Calculated properties

formula, case, method, Hirshfeld charge on the Sn atom [e], Hirshfeld charge on the bis(trimethylsilyl)amido ligand [e], Hirshfeld charge on the hydroxo ligand [e], Hirshfeld spin population on the Sn atom, Hirshfeld spin population on the bis(trimethylsilyl)amido ligand, Hirshfeld spin population on the hydroxo ligand
gaseous Sn(hmds)(OH)⁺, "doublet, cation of: (bis(trimethylsilyl)amido)(hydroxo)tin", ωB97X-D3(BJ), 0.62, 0.57, -0.18, 0.02, 0.96, 0.02